Simulation summary

## hafnium zirconate (HfZrO₄) (Cmmm), platinum in an interstitial position
G0W0@r²SCAN + r²SCAN relaxation energies results
remark: a lower state may be missing; spin-orbit coupling matters here, and is left out; less sure for a partly filled d or f shell; the carriers may be the host's own; a charge may not be stable; the host's gap may be too narrow; not converged with the cell's size; not checked against measurements
transition level ε(2-/4-) measured from the VBM: 5.16 eV

## gallium monoarsenide (GaAs), nitrogen at the arsenic position complexed with a missing gallium atom, most stable configuration of each charge state
DD-r²SCAN results
remark: the spin is unsure
transition level ε(1-/2-) measured from the VBM: 0.45 eV
∂(ε(-1/-2) − E_VBM)/∂P: -3 meV/GPa
pressure coefficient of the energy separation from the (-1/-2) level up to the CBM: 116 meV/GPa

## Ga₃AlP₄ (P-43m), boron in an interstitial position, alloy with an ordered atomic arrangement
r²SCAN with HSE06 band edges results
remark: a lower state may be missing; a charge may not be stable
transition level ε(3+/1+) measured from the VBM: 0.15 eV
transition level ε(3+/1+) measured down from the CBM: 2.14 eV
transition level ε(1+/0) measured from the VBM: 1.50 eV
transition level ε(1+/0) measured down from the CBM: 0.78 eV
transition level ε(0/1-) measured from the VBM: 1.58 eV
transition level ε(0/1-) measured down from the CBM: 0.70 eV

## wurtzite BeO (P63mc), vacancy of O, net spin 1 μB at charge +1 and 0 μB at charge 0
DD-r²SCAN results
transition level ε(1+/0) measured from the VBM: 5.45 eV
transition level ε(1+/0) measured down from the CBM: 6.27 eV

## wurtzite GaN (P63mc), Fe on Ga's site next to In on Ga's site, net spin 4 μB at charge +1 and 5 μB at charge 0
DD-r²SCAN results
transition level ε(1+/0) measured from the VBM: 0.20 eV
transition level ε(1+/0) measured down from the CBM: 3.49 eV

## hafnium(IV) silicate (HfSiO₄) (I4₁/amd), antimony at the hafnium position, net magnetization 0 μB (q = -3), 1 μB (q = -4)
DFT-r2SCAN results
remark: one charge is never the lowest (negative U); this method missed its lab check
transition level ε(3-/4-) measured from the VBM: 5.83 eV
transition level ε(3-/4-) measured down from the CBM: 0.16 eV

## h-BN (P63/mmc), vacancy of B, net spin 1 μB at charge 0 and 2 μB at charge -1
DFT-r2SCAN results
remark: may be a broken-symmetry spin state; this method missed its lab check
transition level ε(0/1-) measured from the VBM: 1.05 eV
transition level ε(0/1-) measured down from the CBM: 3.74 eV